## H-Si(110) surface with each top Si atom singly terminated, etch step (*Si)(*SiH)SiF2 + HF(g) + HF(g) → (*Si)SiF3 + *SiH2 + HF(g) (HF breaking the Si-Si chain bond, with a second HF as the proton's relay; once the site has reacted with 1 HF), 1.25 nm² surface cell
HSE06-D3(BJ)//r2SCAN+rVV10 results
remark: its k-points omit Γ, so the gap may be too wide
calculated gap of the thin slab with its surface states (before the step): 2.49 eV
highest occupied level of the slab (before the step, relative to vacuum): -5.75 eV
lowest unoccupied level of the slab (before the step, relative to vacuum): -3.26 eV

## otherwise hydrogen-terminated diamond (110), reaction NH2* → NH* + H* (decomposition of an adsorbed fragment; the group's H moves to a surface C atom that is bonded to its site) at two bonded surface atoms (C-NH2 and bare C), 1.07 nm² supercell
HSE06-D3(BJ)//r2SCAN+rVV10 results
remark: its k-points omit Γ, so the gap may be too wide
calculated gap of the thin slab with its surface states (before the step): 2.94 eV
highest occupied level of the slab (before the step, relative to vacuum): -4.07 eV
lowest unoccupied level of the slab (before the step, relative to vacuum): -1.13 eV
calculated gap of the thin slab with its surface states (at the transition state): 2.28 eV
calculated gap of the thin slab with its surface states (with the products adsorbed): 2.33 eV

## hydroxylated m-ZrO₂(-111) (2.3 terminal OH, 2.3 bridging OH and 2.3 H₂O nm⁻²), reaction O-H* + Si2Cl6 → O-Si(SiCl3)Cl2* + HCl (first ligand exchange; SiCl3 = trichlorosilyl), 1.33 nm² supercell
HSE06-D3(BJ)//r2SCAN+rVV10 results
calculated gap of the thin slab with its surface states (before the step): 5.58 eV
highest occupied level of the slab (before the step, relative to vacuum): -7.37 eV
lowest unoccupied level of the slab (before the step, relative to vacuum): -1.79 eV

## Ge(111), with one H on each top Ge atom, etch step (*Ge)GeI3 + H(g) → *Ge• + GeHI3(g) (H• breaking the last Ge-Ge back bond), 1.25 nm² cell
HSE06-D3(BJ)//r2SCAN+rVV10 results
remark: its k-points omit Γ, so the gap may be too wide
calculated gap of the thin slab with its surface states (before the step): 1.57 eV
highest occupied level of the slab (before the step, relative to vacuum): -5.37 eV
lowest unoccupied level of the slab (before the step, relative to vacuum): -3.80 eV

## hydroxylated α-Al₂O₃(0001) slab carrying 15.3 bridging OH groups per square nanometre, reaction O-SiH2(NHtBu)* + H2O → O-SiH2(OH)* + tBuNH2 (co-reactant's ligand exchange; following O-H* + SiH2(NHtBu)2 → O-SiH2(NHtBu)* + tBuNH2; the grafted Si is bonded to one O of the surface), 1.37 nm² supercell
HSE06-D3(BJ)//r2SCAN+rVV10 results
calculated gap of the thin slab with its surface states (before the step): 5.49 eV
highest occupied level of the slab (before the step, relative to vacuum): -6.22 eV
lowest unoccupied level of the slab (before the step, relative to vacuum): -0.74 eV
calculated gap of the thin slab with its surface states (after the step, with any gaseous product gone): 5.97 eV
highest occupied level of the slab (after the step, with any gaseous product gone, relative to vacuum): -6.92 eV
lowest unoccupied level of the slab (after the step, with any gaseous product gone, relative to vacuum): -0.95 eV

## (101) face of α-cristobalite (SiO₂) bearing 4.9 single silanols (≡Si–OH) per square nanometre, reaction O-H* + GeF4 → O-GeF3* + HF (first ligand exchange), 1.63 nm² supercell
r2SCAN+rVV10 results
calculated gap of the thin slab with its surface states (before the step): 6.71 eV
calculated gap of the thin slab with its surface states (after the step, with any gaseous product gone): 5.58 eV

## amorphous Si3N4 with 4.3 NH2 and 4.3 NH per nm², etch step (*N)2(*NH)Si(OH) + H2O(g) + H2O(g) → (*N)(*NH)Si(OH)2 + *NH + H2O(g) (H2O breaking the Si-N back bond (to *N), with a second H2O as the proton's relay), at the Si that starts bonded to O at 1.64, N at 1.71, N at 1.79 and N at 1.86 Å, whose 1.86 Å bond breaks, 1.16 nm² cell
HSE06-D3(BJ)//r2SCAN+rVV10 results
remark: one patch of a glass that a learned potential made; one site of one small amorphous model; the surface is metastable, as it has a lower form
calculated gap of the thin slab with its surface states (before the step): 4.48 eV
highest occupied level of the slab (before the step, relative to vacuum): -5.36 eV
lowest unoccupied level of the slab (before the step, relative to vacuum): -0.88 eV

## (10-10) face of AlN with one F adsorbed on each topmost Al site and one H on each topmost N site, etch step *Al + *NH + HF(g) + HF(g) → *Al-F + *NH-H + HF(g) (HF splitting its H-F bond over Al and NH, with a second HF as the proton's relay), 0.93 nm² surface cell
HSE06-D3(BJ)//r2SCAN+rVV10 results
remark: the saddle covers only a later part of the step
calculated gap of the thin slab with its surface states (at the transition state): 5.98 eV

## NH₂/OH/NH-terminated a-Si₂N₂O (1.7, 3.4 and 3.4 groups/nm², respectively), etch step (*NH)(*O)Si(OH)2 + H2O(g) + H2O(g) → (*NH)Si(OH)3 + *OH + H2O(g) (H2O breaking the Si-O back bond, with a second H2O as the proton's relay; once the site has reacted with 1 H2O), surface Si with pre-reaction bonds to O of 1.62, 1.63 and 1.66 Å and to N of 1.71 Å, of which the 1.66 Å one breaks, lateral cell area 1.18 nm²
HSE06-D3(BJ)//r2SCAN+rVV10 results
remark: its edge-sharing tetrahedra may be unusually reactive; one patch of a glass that a learned potential made; one site of one small amorphous model; the surface is metastable, as it has a lower form
calculated gap of the thin slab with its surface states (after the step, with any gaseous product gone): 5.04 eV
highest occupied level of the slab (after the step, with any gaseous product gone, relative to vacuum): -5.97 eV
lowest unoccupied level of the slab (after the step, with any gaseous product gone, relative to vacuum): -0.92 eV